DFT results

Crystal, Space group, Functional, Calculated band gap [eV], expt.
Fe1 H1 Se2, Pca21, r²SCAN, 0.72, -
double perovskite Bi2FeCrO6, -, r²SCAN+U, 1.83, "Bi2FeCrO6 (phase not stated): band gap 1.5 eV (solar cell absorber, gap depends on Fe/Cr ordering)"
Mg2MoSe3, P1, r²SCAN+rVV10, 1.50, -
Y3ZrO6, R-3, HSE, 0.45, -
ZnSnSiO5, C2/c, r²SCAN+rVV10, 3.34, -
Se1 Te2, P63mc, r²SCAN+rVV10, 0.61, -
B2 Mg1 O6 Zr1, C2/c, r²SCAN, 4.34, -
Bi1 Mn2 O12 Sr3 Ti2, Cc, HSE, 0.00, -
Co12 P7 Zr2, P-6, r²SCAN, 0.00, -
Au2 O3 S1 Se3, P1, HSE06+D3, 0.53, -
YCu2Si, Pnma, r²SCAN, 0.00, -
Na2S4O6·2H2O, C2, HSE, 4.82, -
Sc2B3N5, Imm2, r²SCAN, 2.04, -
Ba1 N8 Si6, Imm2, HSE, 4.52, -
Ca1 In2, P63/mmc, r²SCAN, 0.00, -
Cs2 F5 Mn1, P4/mmm, r²SCAN+U, 2.37, -